Crystal & Space group & Theory & Largest atomic spin magnetic moment [Bohr magnetons] \\
\hline
LiNi6Sn4 & R-3m, No. 166 & GGA-PBE & 0.000 \\